At the r²SCAN level, Cu6GeTaS8 (P63mc) shows a mean Bader effective charge Q$_B$ of Cu of 0.54 e, a mean Bader effective charge Q$_B$ of Ge of 1.32 e, a mean Bader effective charge Q$_B$ of Ta of 1.86 e and a mean Bader effective charge Q$_B$ of S of -0.80 e.
At the r²SCAN+rVV10 level, Sc$_2$LiBr$_6$ (#15) shows a mean Bader effective charge Q$_B$ of Li of 0.91 e, a mean Bader effective charge Q$_B$ of Sc of 1.75 e and a mean Bader effective charge Q$_B$ of Br of -0.73 e.
At the r²SCAN level, Sc6PdGa2 (Immm) shows a mean Bader effective charge Q$_B$ of Sc of 1.17 e, a mean Bader effective charge Q$_B$ of Pd of -2.90 e and a mean Bader effective charge Q$_B$ of Ga of -2.05 e.
At the r²SCAN level, GaCd$_2$Ca$_3$ (#164) shows a mean Bader effective charge Q$_B$ of Ca of 1.31 e, a mean Bader effective charge Q$_B$ of Cd of -1.19 e and a mean Bader effective charge Q$_B$ of Ga of -1.55 e.
According to r²SCAN, ZnAg$_2$La$_3$ (#123) has a mean Bader effective charge Q$_B$ of La of 1.25 e, a mean Bader effective charge Q$_B$ of Ag of -1.28 e and a mean Bader effective charge Q$_B$ of Zn of -1.19 e.
At the r²SCAN+rVV10 level, VPd$_3$Se$_4$ (#215) shows a mean Bader effective charge Q$_B$ of Pd of 0.06 e, a mean Bader effective charge Q$_B$ of V of 1.32 e and a mean Bader effective charge Q$_B$ of Se of -0.37 e.
At the r²SCAN level, MgIn4 (C2) shows a mean Bader effective charge Q$_B$ of Mg of 1.45 e and a mean Bader effective charge Q$_B$ of In of -0.36 e.
At the r²SCAN level, Zn$_6$HfMg$_2$ (#71) shows a mean Bader effective charge Q$_B$ of Mg of 1.53 e, a mean Bader effective charge Q$_B$ of Hf of 1.18 e and a mean Bader effective charge Q$_B$ of Zn of -0.71 e.
According to r²SCAN+rVV10, C$_{12}$H$_{12}$CrO$_6$ (#146) has a mean Bader effective charge Q$_B$ of Cr of 1.18 e, a mean Bader effective charge Q$_B$ of H of 0.22 e, a mean Bader effective charge Q$_B$ of C of 0.29 e and a mean Bader effective charge Q$_B$ of O of -1.22 e.
At the r²SCAN level, Mg$_2$Li$_3$BrO$_6$ (#12) shows a mean Bader effective charge Q$_B$ of Li of 0.90 e, a mean Bader effective charge Q$_B$ of Mg of 1.75 e, a mean Bader effective charge Q$_B$ of Br of 1.72 e and a mean Bader effective charge Q$_B$ of O of -1.32 e.
According to r²SCAN, Ca3Pa2PuP6 (C2/m) has a mean Bader effective charge Q$_B$ of Ca of 1.44 e, a mean Bader effective charge Q$_B$ of Pa of 1.99 e, a mean Bader effective charge Q$_B$ of Pu of 1.58 e and a mean Bader effective charge Q$_B$ of P of -1.65 e.
At the r²SCAN level, Ta$_3$CrMg$_3$N$_8$ (#166) shows a mean Bader effective charge Q$_B$ of Mg of 1.73 e, a mean Bader effective charge Q$_B$ of Cr of 1.58 e, a mean Bader effective charge Q$_B$ of Ta of 2.58 e and a mean Bader effective charge Q$_B$ of N of -1.82 e.
At the r²SCAN level, La2ScMg (P4/mmm) shows a mean Bader effective charge Q$_B$ of La of 0.40 e, a mean Bader effective charge Q$_B$ of Sc of -0.42 e and a mean Bader effective charge Q$_B$ of Mg of -0.38 e.
According to r²SCAN, Ga$_3$Cu$_2$Sr$_2$ (#12) has a mean Bader effective charge Q$_B$ of Sr of 1.26 e, a mean Bader effective charge Q$_B$ of Cu of -0.57 e and a mean Bader effective charge Q$_B$ of Ga of -0.46 e.
According to r²SCAN+rVV10, C$_{20}$H$_{17}$GeN (#2) has a mean Bader effective charge Q$_B$ of N of -1.31 e, a mean Bader effective charge Q$_B$ of H of 0.06 e, a mean Bader effective charge Q$_B$ of Ge of 1.58 e and a mean Bader effective charge Q$_B$ of C of -0.07 e.
At the r²SCAN+rVV10 level, V$_5$S$_8$ (#149) shows a mean Bader effective charge Q$_B$ of V of 1.44 e and a mean Bader effective charge Q$_B$ of S of -0.90 e.
At the r²SCAN level, TiMg$_3$SrN$_4$ (#8) shows a mean Bader effective charge Q$_B$ of Sr of 1.49 e, a mean Bader effective charge Q$_B$ of Mg of 1.67 e, a mean Bader effective charge Q$_B$ of Ti of 1.94 e and a mean Bader effective charge Q$_B$ of N of -2.11 e.
According to r²SCAN, Pb$_3$FeCa$_5$ (#193) has a mean Bader effective charge Q$_B$ of Ca of 1.31 e, a mean Bader effective charge Q$_B$ of Fe of -0.75 e and a mean Bader effective charge Q$_B$ of Pb of -1.94 e.
According to r²SCAN, ScMn2Pd5 (I4/mmm) has a mean Bader effective charge Q$_B$ of Sc of 1.67 e, a mean Bader effective charge Q$_B$ of Mn of 0.80 e and a mean Bader effective charge Q$_B$ of Pd of -0.65 e.
At the r²SCAN level, Ti2Rh6B (Fm-3m) shows a mean Bader effective charge Q$_B$ of Ti of 1.59 e, a mean Bader effective charge Q$_B$ of Rh of -0.57 e and a mean Bader effective charge Q$_B$ of B of 0.23 e.
According to r²SCAN, Pd4Pt4Ga (I4/mmm) has a mean Bader effective charge Q$_B$ of Pd of 0.00 e, a mean Bader effective charge Q$_B$ of Pt of -0.21 e and a mean Bader effective charge Q$_B$ of Ga of 0.87 e.
At the r²SCAN+rVV10 level, C$_8$H$_6$N$_4$OS (#2) shows a mean Bader effective charge Q$_B$ of C of 0.53 e, a mean Bader effective charge Q$_B$ of H of 0.12 e, a mean Bader effective charge Q$_B$ of O of -1.33 e, a mean Bader effective charge Q$_B$ of N of -1.27 e and a mean Bader effective charge Q$_B$ of S of 1.43 e.
According to r²SCAN, ZrP (#225) has a mean Bader effective charge Q$_B$ of Zr of 1.75 e and a mean Bader effective charge Q$_B$ of P of -1.75 e.
According to r²SCAN, ZrNaS$_2$ (#166) has a mean Bader effective charge Q$_B$ of Na of 0.86 e, a mean Bader effective charge Q$_B$ of Zr of 1.96 e and a mean Bader effective charge Q$_B$ of S of -1.41 e.